Task: estimate the r2SCAN result for Ba2Ag (R-3m).
Answer: formation energy per atom -0.1 eV/atom

Q: What does r²SCAN+D3(BJ) give for Mg2AlGa3O8 (R-3m) (remark: doubtful: it includes the strain energy of another functional's geometry)?
A: The formation energy per atom is -2.6 eV/atom.

Q: What does PBEsol give for Hf2NbAlC4 (Pmmm)?
A: The formation energy per atom is -0.5 eV/atom.

Q: What does PBEsol+D3(BJ) give for CdHgZn2S4 (P-42m)?
A: The formation energy per atom is -0.7 eV/atom.

Q: What does WC give for trigonal In₂V₄CO (P3̄m1)?
A: The formation energy per atom is -0.6 eV/atom.

Task: estimate the PET-OMat-S (machine-learned potential) result for tetragonal zinc gallium selenide (ZnGa₂Se₄) (P4̄2m).
Answer: formation energy per atom -0.6 eV/atom

Task: estimate the r²SCAN-L result for cubic PdOsSb (F4̄3m).
Answer: formation energy per atom 0.3 eV/atom

Q: What does r2SCAN give for MgHg4Se2Te3 (R3m)?
A: The formation energy per atom is -0.4 eV/atom.

Q: What does vdW-DF-cx give for tetragonal CdHg₄S₃Se₂ (I4mm)?
A: The formation energy per atom is -0.5 eV/atom.

Q: What does r2SCAN give for cubic GaKTl₂F₆ (Fm3̄m)?
A: The formation energy per atom is -2.6 eV/atom.

Q: What does r2SCAN give for trigonal TiTaN₂ (P321)?
A: The formation energy per atom is -1.5 eV/atom.

Task: estimate the MS-B86bl result for TiAgGa (Amm2).
Answer: formation energy per atom -0.3 eV/atom

Task: estimate the r²SCAN+D3(BJ) result for Li2H4O2BrI (Pmm2).
Answer: formation energy per atom -1.4 eV/atom

Q: What does vdW-DF-C09 give for orthorhombic MgCs₂I₃Br (Immm)?
A: The formation energy per atom is -1.9 eV/atom.

Q: What does optPBE-vdW give for tetragonal Au₂TiCaGe (I4̄m2)?
A: The formation energy per atom is -0.5 eV/atom.

Q: What does PBEsol give for rhombohedral ScLaSe₂ (R3m)?
A: The formation energy per atom is -1.8 eV/atom.

Q: What does r2SCAN give for rhombohedral SnLu₂N (R3̄m)?
A: The formation energy per atom is -1.3 eV/atom.

Task: estimate the PBEsol result for orthorhombic zinc orthostannate (Zn₂SnO₄) (Pbam).
Answer: formation energy per atom -1.6 eV/atom

Task: estimate the r2SCAN result for monoclinic PbCa₂SrTeSe₃ (Pm).
Answer: formation energy per atom -1.8 eV/atom

Q: What does LDA give for YZn3Al4 (P4/mmm)?
A: The formation energy per atom is -0.3 eV/atom.

Q: What does r2SCAN give for ScLu2AlO6 (C2/m)?
A: The formation energy per atom is -3.6 eV/atom.

Q: What does vdW-DF-cx give for rhombohedral In₂SrP₂ (R3̄m) (remark: doubtful: it includes the strain energy of another functional's geometry)?
A: The formation energy per atom is -0.6 eV/atom.

Q: What does MACE-MPA-0 (machine-learned potential) give for hexagonal Cu₂Sc (P6/mmm)?
A: The formation energy per atom is -0.2 eV/atom.

Task: estimate the PET-OMat-S (machine-learned potential) result for triclinic Mg₃CaAs₂N₆ (P1).
Answer: formation energy per atom -0.5 eV/atom

Q: What does r2SCAN give for monoclinic SrBa₅O₂Se₄ (C2/m)?
A: The formation energy per atom is -2.4 eV/atom.

Q: What does MACE-MPA-0 (machine-learned potential) give for tetragonal NiCuRu₂ (P4mm)?
A: The formation energy per atom is 0.1 eV/atom.

Q: What does r2SCAN give for tetragonal Hg₂CuBSe₄ (I4̄)?
A: The formation energy per atom is -0.2 eV/atom.

Q: What does WC give for monoclinic Sn₄Au₃ (C2/m)?
A: The formation energy per atom is -0.1 eV/atom.

Q: What does vdW-DF3-opt2 give for In4GaAs5 (Imm2) (remark: doubtful: it includes the strain energy of another functional's geometry)?
A: The formation energy per atom is -0.2 eV/atom.

Q: What does vdW-DF3-opt1 give for Al4PN2Sb (Pm)?
A: The formation energy per atom is -0.7 eV/atom.

Task: estimate the r2SCAN result for tetragonal Ti₂Ta₂GeSi (P4mm).
Answer: formation energy per atom -0.5 eV/atom

Q: What does HSE06 give for Zr2Ru3In (P4/mmm)?
A: The formation energy per atom is -0.7 eV/atom.